{"formula": "Ga-substituted wurtzite Al0.75Sc0.25N (8.33% cation-site substitution)", "case": "(0001) thin film, -3% epitaxial strain, one Al32Sc12Ga4N48 SQS supercell, lowest unconstrained path found for ferroelectric switching of 48 f.u.", "xc": "HSE06 on r2SCAN+rVV10 geometries", "remark": "not checked against measurements", "polarisation switching barrier [meV per formula unit]": 79.5}
{"formula": "polar orthorhombic HfO2 (space group 29) with a cation-site Ce fraction of 3.12%", "case": "stress-free, one Hf31CeO64 SQS, homogeneous ferroelectric reversal, oxygen shifting across the cation planes via the Pbcm phase", "xc": "r2SCAN+rVV10", "remark": "not checked against measurements", "polarisation switching barrier [meV per formula unit]": 165.9, "end-point energy difference of the switching path (final minus initial) at fixed dopant arrangement [meV per formula unit]": -0.1, "P_s along c (ΔP/2) [μC/cm²]": 68.5}
{"formula": "polar orthorhombic ZrO2 (space group 29) with a cation-site Si fraction of 6.25%", "case": "biaxially strained (-3%) (001) film, single Zr30Si2O64 SQS, coherent polarization reversal by exchange of the polar and nonpolar spacer layers", "xc": "r2SCAN+rVV10", "remark": "not checked against measurements", "polarisation switching barrier [meV per formula unit]": 47.5, "end-point energy difference of the switching path (final minus initial) at fixed dopant arrangement [meV per formula unit]": 0.0, "P_s along c (ΔP/2) [μC/cm²]": 56.7}
{"formula": "In-substituted wurtzite Al0.75Sc0.25N (4.17% cation-site substitution)", "case": "cell relaxed to zero stress, single Al34Sc12In2N48 SQS, lowest-energy polarization inversion path found with no imposed uniformity, 48 f.u.", "xc": "r²SCAN", "remark": "not checked against measurements", "polarisation switching barrier [meV per formula unit]": 73.5}
{"formula": "wurtzite-structure AlN with an overall cation-site Sc fraction of 50% and the dopants filling adjacent cation layers along c in turn", "case": "homogeneous ferroelectric switching via the layered hexagonal (h-BN-like) state, Al24Sc24N48 supercell, zero external stress", "xc": "HSE06 on r2SCAN+rVV10 geometries", "remark": "not checked against measurements", "polarisation switching barrier [meV per formula unit]": 37.1}
{"formula": "polar orthorhombic (Pca21) ZrO2 with Gd on 12.5% of the cation sites and Ta on 12.5% of the cation sites", "case": "stress-free, one Zr24Gd4Ta4O64 SQS, homogeneous ferroelectric reversal, oxygen shifting across the cation planes via the Pbcm phase", "xc": "LDA", "remark": "not checked against measurements", "polarisation switching barrier [meV per formula unit]": 119.0, "end-point energy difference of the switching path (final minus initial) at fixed dopant arrangement [meV per formula unit]": 0.4, "P_s along c (ΔP/2) [μC/cm²]": 66.3}
{"formula": "polar Pca2₁ Hf0.5Zr0.5O2 containing Sc on 6.25% of cation sites together with compensating O-site vacancies on 1.56% of O sites", "case": "(111) thin film, in-plane biaxial strain -1%, one Hf15Zr15Sc2O63 quasirandom supercell, homogeneous ferroelectric switching along the Pbcm path in which O²⁻ penetrates the cation planes", "xc": "GGA-PBEsol", "remark": "not checked against measurements", "polarisation switching barrier [meV per formula unit]": 146.4, "end-point energy difference of the switching path (final minus initial) at fixed dopant arrangement [meV per formula unit]": 5.5, "P_s along c (ΔP/2) [μC/cm²]": 65.8}
{"formula": "polar orthorhombic Hf0.5Zr0.5O2 (space group 29) with a cation-site Ge fraction of 6.25%", "case": "(111) thin film, +2% epitaxial strain, one Hf15Zr15Ge2O64 SQS supercell, lowest unconstrained path found for ferroelectric switching of 32 f.u.", "xc": "r²SCAN", "remark": "not checked against measurements", "polarisation switching barrier [meV per formula unit]": 16.9}